We ran r2SCAN+rVV10 on boron monoselenide [Cmc21] and found that its shear modulus is 34 GPa and its Young's modulus is 81 GPa. We ran r2SCAN+rVV10 on Li2Ti5B12 [R-3m] and found that its formation energy is -0.94 eV per atom. We ran r²SCAN on Mn2Co8Ru10B [R-3m] and found that its largest atomic moment is 3.59 μB, its magnetisation is 0.00 T, its size of the spin polarisation at Fermi level is 0.00 % and its lead of parallel spins over the best other order is -91 meV per magnetic atom. When Sc9In2N8 [R-3m] (no spin) is calculated with r2SCAN+rVV10, the volume is 13.0 Å³ per atom.